Calculated properties

Task: estimate the HSE06@PBE result for In2GaAlN4 (I-4).
Answer: calculated smallest direct gap 2.042 eV

Q: What does DFT (LDA) give for orthorhombic La2O3 (Pnma, orthorhombic) (remark: doubtful: it includes the strain energy of another functional's geometry)?
A: The relative energy E_rel (reference: Ia-3 structure) is 57.16 meV per atom.

Task: estimate the BLYP result for rhombohedral Bi (R-3m, rhombohedral) (remark: doubtful: it relaxed to a cell whose proportions differ from the given one's by over 8%; without LO-TO splitting).
Answer: highest phonon wavenumber at q = 0 (without LO–TO splitting) 112 cm^-1
Experimentally, it has a highest zone-centre phonon of 90 cm⁻¹ (rhombohedral, single crystal, 300 K, Raman scattering).

Task: estimate the DFT-PBE result for a sheet of ZrSSe.
Answer: VBM depth below vacuum 5.84 eV

Q: What does DFT-PBEsol give for rhombohedral Sc2AlGaO6 (R3, rhombohedral) (-1.2% (0001) biaxial strain)?
A: The calculated smallest direct gap is 4.971 eV.

Task: estimate the MACE-MPA-0 (machine-learned potential) result for tetragonal Fe9PtPd2 (P4/mmm, tetragonal).
Answer: formation enthalpy 0.02 eV per atom

Task: estimate the GFN1-xTB (tight binding) result for cubic Si3Ge5 (P-43m, cubic) (+0.5% (001) biaxial strain).
Answer: elastic strain energy 0.432 meV per atom and average in-plane stress (tensile positive) 0.568 GPa

Task: estimate the DFT-PBE result for WMo3Te8 (Imm2) (+2% biaxial strain in the (010) plane).
Answer: calculated E_gap 0.65 eV